Simulation summary

cubic dysprosium oxide, Cl(i) center, under the most favourable growth conditions for the dopant, Δμ_Cl = -1.25 eV relative to the elemental phase
functional: r²SCAN with HSE06 band edges
remark: a lower state may be missing; the guest's 4f shell is frozen; not checked against measurements
formation energy at the VBM for charge state +1: 2.71 eV

argutite (germanium dioxide), W(i) center, under the most favourable growth conditions for the dopant, Δμ_W = -1.15 eV relative to the elemental phase
functional: r²SCAN with HSE06 band edges
remark: a lower state may be missing; the guest may have taken a host atom's site; an unsure finite-size correction; not checked against measurements
formation energy at the VBM for charge state +6: -5.57 eV
formation energy at the VBM for charge state +5: -4.24 eV

4H-silicon carbide [P6_3mc], Pt(Si) center, substitutional 2b site bonded to 4 C, mean bond length at the site 1.89 Å, chemical-potential limit that minimises the formation energy, μ_Pt − μ_Pt(elemental) = -0.86 eV, μ_Si − μ_Si(elemental) = -0.59 eV
functional: r²SCAN with HSE06 band edges
remark: an unsure finite-size correction; not checked against measurements
formation energy at the VBM for charge state -3: 13.68 eV

wurtzite AlN [P63mc], Si on N's site, with the pure elements as reservoirs
functional: HSE06
remark: an unsure finite-size correction; not checked against measurements
formation energy at the VBM for charge state +5: 0.47 eV

Si2ON2 [Cmc21], Nb on Si's site, in the growth that favours it most, with chemical potentials relative to the elements of -1.63 eV for Nb and -1.69 eV for Si
functional: r²SCAN with HSE06 band edges
remark: an unsure finite-size correction; not checked against measurements
formation energy at the VBM for charge state -3: 19.62 eV

monoclinic hafnium oxide, Mo(i) center, under the most favourable growth conditions for the dopant, Δμ_Mo = 0 eV relative to the elemental phase
functional: r²SCAN with HSE06 band edges
remark: a lower state may be missing; not checked against measurements
formation energy at the VBM for charge state +2: -1.48 eV
formation energy at the VBM for charge state +1: 1.94 eV
formation energy at the VBM for charge state 0: 6.21 eV
formation energy with the Fermi level at midgap: 4.20 eV

fluorite calcium fluoride, Cl(F) center, at the chemical-potential limit giving the lowest formation energy, Δμ(Cl) = -4.18 eV, Δμ(F) = -6.36 eV (elemental references)
functional: r²SCAN with HSE06 band edges
remark: not checked against measurements
formation energy at the VBM for charge state +2: -1.75 eV
formation energy at the VBM for charge state +1: -0.22 eV
formation energy at the VBM for charge state 0: 1.45 eV
formation energy with the Fermi level at midgap: 1.45 eV

zincblende gallium antimonide, Ru(Ga) center, at the chemical-potential limit giving the lowest formation energy, Δμ(Ru) = -0.71 eV, Δμ(Ga) = -0.33 eV (elemental references)
functional: r²SCAN+rVV10 with HSE06 band edges
remark: an unsure finite-size correction; not converged with the cell's size; not checked against measurements
formation energy at the VBM for charge state -1: 3.25 eV

In3AlAs4 [P-43m], La on In's site, an ordered alloy, in the growth that favours it most, with chemical potentials relative to the elements of -3.56 eV for La and -0.63 eV for In
functional: r²SCAN+rVV10 with HSE06 band edges
remark: the defect may not keep this charge in a larger cell; not checked against measurements
formation energy at the VBM for charge state +2: 2.98 eV
formation energy at the VBM for charge state +1: 2.42 eV

YAG garnet, P(Y) center, at the chemical-potential limit giving the lowest formation energy, Δμ(P) = 0 eV, Δμ(Y) = -4.25 eV (elemental references)
functional: r²SCAN with HSE06 band edges
remark: not checked against measurements
formation energy at the VBM for charge state +2: -1.18 eV
formation energy at the VBM for charge state +1: 2.06 eV
formation energy at the VBM for charge state 0: 4.37 eV
formation energy with the Fermi level at midgap: 4.37 eV

CuAu-ordered GaAlAs2 [P-4m2], Cl(i) center, ordered alloy, under the most favorable growth conditions for the defect, Δμ_Cl = -1.96 eV relative to the elemental phase
functional: r²SCAN with HSE06 band edges
remark: a lower state may be missing; not checked against measurements
formation energy at the VBM for charge state +1: 2.75 eV
formation energy at the VBM for charge state 0: 3.96 eV
formation energy at the VBM for charge state -1: 4.64 eV
formation energy with the Fermi level at midgap: 3.67 eV

cubic SrTiO3 [Pm-3m], Zn on Sr's site, in the growth that favours it most, with chemical potentials relative to the elements of -2.18 eV for Zn and -6.08 eV for Sr
functional: r²SCAN with HSE06 band edges
remark: not checked against measurements
formation energy at the VBM for charge state +2: 0.12 eV
formation energy at the VBM for charge state 0: 1.46 eV
formation energy at the VBM for charge state -1: 5.55 eV
formation energy at the VBM for charge state -2: 9.09 eV
formation energy with the Fermi level at midgap: 1.46 eV

ScAl7N8 [Cm], Zn(i) center, ordered alloy, under the most favorable growth conditions for the defect, Δμ_Zn = 0 eV relative to the elemental phase
functional: r²SCAN with HSE06 band edges
remark: a lower state may be missing; not checked against measurements
formation energy at the VBM for charge state +2: -0.97 eV
formation energy at the VBM for charge state +1: 2.93 eV
formation energy at the VBM for charge state 0: 6.51 eV
formation energy at the VBM for charge state -3: 22.77 eV
formation energy with the Fermi level at midgap: 4.37 eV

ferroelectric lithium niobate [R3c], B(O) center, at the chemical-potential limit giving the lowest formation energy, Δμ(B) = -1.21 eV, Δμ(O) = -3.56 eV (elemental references)
functional: r²SCAN with HSE06 band edges
remark: a lower state may be missing; not checked against measurements
formation energy at the VBM for charge state +1: 0.59 eV
formation energy at the VBM for charge state 0: 5.04 eV

alpha-aluminum fluoride [R-3c], Zn(Al) center, at the chemical-potential limit giving the lowest formation energy, Δμ(Zn) = -5.62 eV, Δμ(Al) = -12.23 eV (elemental references)
functional: r²SCAN with HSE06 band edges
remark: not checked against measurements
formation energy at the VBM for charge state -1: 4.55 eV
formation energy with the Fermi level at midgap: -0.70 eV

cristobalite-like germanium diselenide [I-42d], F(Se) center, at the chemical-potential limit giving the lowest formation energy, Δμ(F) = -3.32 eV, Δμ(Se) = -0.42 eV (elemental references)
functional: r²SCAN+rVV10 with HSE06 band edges
remark: not checked against measurements
formation energy at the VBM for charge state +1: 0.26 eV
formation energy at the VBM for charge state -1: 2.36 eV